Computed values

rev-vdW-DF2 run on ordered InSe0.875S0.125 (space group R3m) finished: enthalpy of mixing ΔH_mix from the R-3m end members InS and InSe = 1.547 meV/atom